Relaxed structures from a DFT study of HCOOH adsorbed on Mo(110) precovered with 3.6 PF3 per nm²

They can include metastable forms and reference structures, such as a clean host or a free molecule. Learned potentials proposed many of the starting structures, and made any amorphous part.

A slab (CF12H2Mo64O2P4), relaxed in rev-vdW-DF2 with the first 32 atoms held:
85
Lattice="10.9074 0 0 -3.6358 10.2836 0 0 0 22.5" pbc="T T F"
Mo 0 0 6
Mo 2.727 0 6
Mo 5.454 0 6
Mo 8.181 0 6
Mo -0.909 2.571 6
Mo 1.818 2.571 6
Mo 4.545 2.571 6
Mo 7.272 2.571 6
Mo -1.818 5.142 6
Mo 0.909 5.142 6
Mo 3.636 5.142 6
Mo 6.363 5.142 6
Mo -2.727 7.713 6
Mo 0 7.713 6
Mo 2.727 7.713 6
Mo 5.454 7.713 6
Mo 0.909 1.285 8.226
Mo 3.636 1.285 8.226
Mo 6.363 1.285 8.226
Mo 9.089 1.285 8.226
Mo 0 3.856 8.226
Mo 2.727 3.856 8.226
Mo 5.454 3.856 8.226
Mo 8.181 3.856 8.226
Mo -0.909 6.427 8.226
Mo 1.818 6.427 8.226
Mo 4.545 6.427 8.226
Mo 7.272 6.427 8.226
Mo -1.818 8.998 8.226
Mo 0.909 8.998 8.226
Mo 3.636 8.998 8.226
Mo 6.363 8.998 8.226
Mo 6.339 5.13 10.448
Mo 3.662 5.157 10.442
Mo 8.178 7.707 10.415
Mo 2.746 0.002 10.47
Mo 8.189 0.025 10.454
Mo 1.813 2.544 10.463
Mo -0.908 2.57 10.465
Mo 4.564 2.585 10.461
Mo 7.278 2.59 10.456
Mo 0.912 5.137 10.478
Mo 9.083 5.142 10.484
Mo -0.016 7.714 10.483
Mo 2.709 7.706 10.454
Mo 5.451 7.717 10.489
Mo -3.622 10.279 10.476
Mo 1.81 10.258 10.453
Mo 0.86 1.29 12.625
Mo 3.66 1.269 12.638
Mo 9.108 1.27 12.603
Mo -0.018 3.831 12.635
Mo 8.188 3.827 12.593
Mo 2.742 3.856 12.63
Mo 5.444 3.876 12.636
Mo -0.885 6.415 12.631
Mo 1.8 6.442 12.598
Mo 4.556 6.41 12.634
Mo 7.272 6.445 12.643
Mo 6.388 9 12.621
Mo 6.356 1.318 12.668
Mo 0.969 8.939 12.703
Mo -1.835 9 12.654
Mo 3.615 8.995 12.675
O 2.304 0.486 14.094
C -1.133 9.454 14.644
P 1.996 4.094 14.825
P 8.044 6.277 14.835
O 0.258 9.203 14.805
P 6.179 1.92 14.905
P 4.13 8.451 14.884
F 0.388 3.87 15.125
F -1.224 6.397 15.077
F 5.574 3.371 15.309
F 4.519 6.919 15.269
H 0.704 9.847 15.407
H -1.679 9.353 15.592
F 7.906 4.965 15.726
F 2.08 5.448 15.664
F 5.321 9.123 15.704
F 5.22 1.114 15.944
F 7.416 1.994 15.9
F 2.465 3.13 15.999
F 7.696 7.307 15.997
F 3.036 8.607 16.035

A slab (CF12H2Mo64O2P4), relaxed in rev-vdW-DF2 with the first 32 atoms held:
85
Lattice="10.9074 0 0 -3.6358 10.2836 0 0 0 22.5" pbc="T T F"
Mo 0 0 6
Mo 2.727 0 6
Mo 5.454 0 6
Mo 8.181 0 6
Mo -0.909 2.571 6
Mo 1.818 2.571 6
Mo 4.545 2.571 6
Mo 7.272 2.571 6
Mo -1.818 5.142 6
Mo 0.909 5.142 6
Mo 3.636 5.142 6
Mo 6.363 5.142 6
Mo -2.727 7.713 6
Mo 0 7.713 6
Mo 2.727 7.713 6
Mo 5.454 7.713 6
Mo 0.909 1.285 8.226
Mo 3.636 1.285 8.226
Mo 6.363 1.285 8.226
Mo 9.089 1.285 8.226
Mo 0 3.856 8.226
Mo 2.727 3.856 8.226
Mo 5.454 3.856 8.226
Mo 8.181 3.856 8.226
Mo -0.909 6.427 8.226
Mo 1.818 6.427 8.226
Mo 4.545 6.427 8.226
Mo 7.272 6.427 8.226
Mo -1.818 8.998 8.226
Mo 0.909 8.998 8.226
Mo 3.636 8.998 8.226
Mo 6.363 8.998 8.226
Mo -0.89 2.574 10.449
Mo 4.555 2.575 10.42
Mo 6.378 5.151 10.441
Mo 2.724 7.742 10.443
Mo 8.146 7.69 10.427
Mo 4.542 10.268 10.449
Mo 0.013 0.021 10.456
Mo 5.447 0.002 10.478
Mo 1.831 2.566 10.481
Mo 7.285 2.573 10.484
Mo 0.901 5.125 10.455
Mo 3.635 5.147 10.492
Mo 9.089 5.135 10.478
Mo -0.008 7.711 10.484
Mo 5.443 7.697 10.461
Mo -0.898 10.281 10.487
Mo 3.662 1.302 12.605
Mo 6.351 1.281 12.609
Mo 0.043 3.83 12.622
Mo 5.454 3.816 12.648
Mo 8.182 3.843 12.618
Mo 2.747 3.879 12.617
Mo 4.525 6.436 12.609
Mo 7.266 6.386 12.615
Mo -0.966 6.454 12.613
Mo -1.821 8.951 12.611
Mo 3.6 9.007 12.609
Mo 0.921 1.306 12.675
Mo 9.124 1.288 12.661
Mo 1.769 6.402 12.661
Mo 0.973 8.985 12.737
Mo 6.321 8.961 12.665
O 2.353 0.822 14.236
C -1.162 9.731 14.566
P 0.903 5.824 14.722
P 6.32 8.05 14.804
O 0.251 9.426 14.79
P 4.967 3.487 14.912
P 8.986 1.664 14.98
F 0.45 4.281 15.096
F 7.235 6.708 15.104
F -0.575 6.414 15.165
H 0.678 10.105 15.36
F 8.469 3.085 15.523
F 3.454 3.641 15.454
F 5.011 7.446 15.504
H -1.713 9.523 15.497
F 5.2 2.057 15.634
F 8.061 0.768 15.913
F 10.282 1.606 15.896
F 5.638 4.351 16.057
F 1.571 6.107 16.133
F 6.848 8.831 16.089

A slab (CF12H2Mo64O2P4), relaxed in rev-vdW-DF2 with the first 32 atoms held:
85
Lattice="10.9074 0 0 -3.6358 10.2836 0 0 0 22.5" pbc="T T F"
Mo 0 0 6
Mo 2.727 0 6
Mo 5.454 0 6
Mo 8.181 0 6
Mo -0.909 2.571 6
Mo 1.818 2.571 6
Mo 4.545 2.571 6
Mo 7.272 2.571 6
Mo -1.818 5.142 6
Mo 0.909 5.142 6
Mo 3.636 5.142 6
Mo 6.363 5.142 6
Mo -2.727 7.713 6
Mo 0 7.713 6
Mo 2.727 7.713 6
Mo 5.454 7.713 6
Mo 0.909 1.285 8.226
Mo 3.636 1.285 8.226
Mo 6.363 1.285 8.226
Mo 9.089 1.285 8.226
Mo 0 3.856 8.226
Mo 2.727 3.856 8.226
Mo 5.454 3.856 8.226
Mo 8.181 3.856 8.226
Mo -0.909 6.427 8.226
Mo 1.818 6.427 8.226
Mo 4.545 6.427 8.226
Mo 7.272 6.427 8.226
Mo -1.818 8.998 8.226
Mo 0.909 8.998 8.226
Mo 3.636 8.998 8.226
Mo 6.363 8.998 8.226
Mo -0.909 2.573 10.412
Mo 4.547 2.57 10.405
Mo 6.366 5.133 10.427
Mo -0.908 10.282 10.431
Mo 4.542 10.263 10.444
Mo 0.008 -0.001 10.49
Mo 5.448 0.009 10.474
Mo 1.818 2.576 10.491
Mo 7.278 2.566 10.49
Mo 3.635 5.142 10.481
Mo 9.092 5.132 10.474
Mo 0.91 5.167 10.466
Mo -0.004 7.715 10.486
Mo 2.722 7.719 10.464
Mo 5.46 7.708 10.487
Mo 8.177 7.706 10.463
Mo 0.919 1.319 12.605
Mo 3.656 1.308 12.636
Mo 6.407 1.289 12.623
Mo 2.72 3.832 12.621
Mo 5.464 3.88 12.631
Mo 8.187 3.875 12.625
Mo 4.476 6.448 12.606
Mo 7.275 6.374 12.605
Mo 0.966 8.99 12.624
Mo 3.655 9.016 12.602
Mo -1.756 9.078 12.633
Mo 9.126 1.251 12.66
Mo 0.003 3.94 12.677
Mo 1.783 6.425 12.653
Mo -0.987 6.497 12.677
Mo 6.335 8.948 12.669
O 7.13 7.61 14.293
C -2.385 7.57 14.471
P 4.189 0.726 14.84
P 0.55 4.628 14.831
P 5.278 4.597 14.847
O -1.929 8.911 14.801
P 9.249 1.021 14.988
F 1.555 5.944 15.055
F 4.676 6.119 15.07
F 0.895 9.424 15.12
H -2.107 6.898 15.299
H -2.636 9.411 15.278
F 5.477 1.258 15.62
F 10.636 0.548 15.71
F 6.523 4.818 15.812
F 4.698 10.261 15.768
F 1.326 3.721 15.887
F 4.329 3.932 15.93
F -0.53 5.17 15.885
F 9.011 2.245 15.972
F 3.179 0.86 16.056
